Simulation summary

A complex of gallium-site boron and nitrogen-site sulfur in wurtzite GaN (P6_3mc) (charge +1, Cs symmetry, local vibrational mode: the 4th highest of 8, mainly a stretch of S-B, in a phonon gap) was studied in r2SCAN, where its mode kinetic energy fraction on the defect B equals 0.43, its mode kinetic energy fraction on N at 1.60 Å from the defect's B equals 0.13, its fractional contribution to the mode's kinetic energy from the larger contributor of 2 nitrogen atoms 1.59 Å from the defect's boron equals 0.13, its fractional contribution to the mode's kinetic energy from the smaller contributor of 2 nitrogen atoms 1.59 Å from the defect's boron equals 0.11, its mode kinetic energy fraction on S at 2.09 Å from the defect's B equals 0.03 and its vibration angle of the defect's B atom with respect to the c-axis equals 53 degrees.